Calculated properties

| crystal | system | method | remark | ⁹¹Zr isotropic hyperfine coupling constant [MHz] |
|---|---|---|---|---|
| m-ZrO₂ | complex formed by O-site N and Zr-site La, charge -1, spin 1/2, on the O site with 4 Zr at a mean 2.21 Å, about C1 symmetry, nucleus: Zr with 6 O at 2.06 to 2.26 Å and 1 N at 2.28 Å, 2.28 Å from the atom with the most spin | PBEsol on HSE06 geometries | this charge is never the stable one; the isotropic part is numerically unsure by about 3 MHz; the isotropic part lacks core polarization | 8.29 |